Computed values

## the product complex of the gas-phase silylation Ti(N(CH3)2)4 + SiH4 → Ti(N(CH3)2)3(SiH3) + HN(CH3)2, singlet
PW6B95-D3(BJ)//ωB97X-D3(BJ) results
remark: not checked against measurements
ΔH_298 with respect to the isolated reactants: 35.5 kJ/mol

## gaseous WF5Cl⁺, doublet, cation of: chloropentafluorotungsten
ωB97X-D3(BJ) results
charge on the W atom from Hirshfeld population analysis (HPA): 1.09 e
minimum Hirshfeld atomic charge q(F): -0.10 e
maximum F partial atomic charge (Hirshfeld): -0.04 e
charge on the Cl atom from Hirshfeld population analysis (HPA): 0.34 e
Hirshfeld atomic spin population of tungsten: 0.01
Hirshfeld spin on each F: 0.00

## non-crystalline silicon oxycarbide containing 9 atom % C but no H (simulation cell Si42C10O64), one HF molecule, at one cell's bottleneck, in a ring of 10 Si, 1 C and 9 O atoms, centred 2.41 Å from the nearest atom of the undisturbed glass, closest contact H to O 1.63 Å, at the transition state
r2SCAN+rVV10 results
remark: the glass is a bond-switching model; for the intact gas, which may also react with the glass; one of the path's saddles is unconfirmed, so the barrier may be too low
net AIM charge on the molecule: -0.04 e
molecular bond length: 0.951 angstrom
largest shift in position of a host atom: 0.21 angstrom
strain energy E_strain of the host glass: 0.17 eV

## loss of one H atom from adsorbed CHCHCHC to the Rh(111) surface, leaving CCHCHC* and H*
harmonic transition-state theory on RPBE//rev-vdW-DF2 results
log10(k_1/s⁻¹), forward step, T = 200 °C: 10.4
log10(k_1/s⁻¹), forward step, T = 300 °C: 10.9
log10(k_1/s⁻¹), forward step, T = 400 °C: 11.3
300 °C reverse rate constant per site at unit coverages, log10(k/s⁻¹): 8.1